DFT results

[r2SCAN meta-GGA] Pb2MoO5 (P4mm): net magnetic moment = 0.00 μB per atom
[r2SCAN+D4] PICl6 (P1): net magnetic moment = 0.00 μB per atom
[r2SCAN+rVV10] Zr2RuI2 (R-3m): net magnetic moment = 0.00 μB per atom
[r2SCAN meta-GGA] Ni3Pb2Bi2 (R-3m): net magnetic moment = 0.00 μB per atom
[r2SCAN+rVV10] Rb2GeBr6 (P-3m1): net magnetic moment = 0.00 μB per atom
[r2SCAN+rVV10] MnCr2O6 (P42/mnm): net magnetic moment = 0.78 μB per atom
[r2SCAN meta-GGA] BaOs4B4 (P42/n): net magnetic moment = 0.00 μB per atom
[r2SCAN+rVV10] MgS (P-6m2): net magnetic moment = 0.00 μB per atom
[r2SCAN meta-GGA] Ca3WO6 (R-3): net magnetic moment = 0.00 μB per atom
[DFT (PBE)] LaNi2Zn (R-3m): net magnetic moment = 0.00 μB per atom
[r2SCAN+rVV10] KB5O6(OH)4 (Aea2): net magnetic moment = 0.00 μB per atom
[DFT (PBE)] GeS2 (Pm): net magnetic moment = 0.00 μB per atom
[HSE06 hybrid DFT] NaTl3Be2F8 (P-3m1): net magnetic moment = 0.00 μB per atom
[r2SCAN meta-GGA] LiGaAs2O7 (C2): net magnetic moment = 0.00 μB per atom
[r2SCAN meta-GGA] Gd2Co3Ga (R-3m): net magnetic moment = 2.33 μB per atom
[r2SCAN meta-GGA] Gd2Ag2Cd (P4/mbm): net magnetic moment = 3.13 μB per atom
[optB86b-vdW] LaBiOS2 (P4/nmm): net magnetic moment = 0.00 μB per atom
[r2SCAN meta-GGA] Ba2MnS3 (C2221): net magnetic moment = 0.00 μB per atom
[r2SCAN meta-GGA] Ni9O8Cl2 (R-3m) (remark: the magnetic order is undecided): net magnetic moment = 0.11 μB per atom
[r2SCAN+U] ScWO4 (Cmmm): net magnetic moment = 0.00 μB per atom
[r2SCAN meta-GGA] UCoSi2 (Cmcm): net magnetic moment = 0.00 μB per atom
[DFT (PBE)] MnNiSi (F-43m): net magnetic moment = 1.00 μB per atom [experimental value: MnNiSi (Pnma): saturation moment per atom = 0.773 μB (300 K, at 20 kOe)]
[r2SCAN meta-GGA] SrCaF4 (I41/amd): net magnetic moment = 0.00 μB per atom
[r2SCAN meta-GGA] Na5Fe2Cr3S10 (C2/m): net magnetic moment = 0.00 μB per atom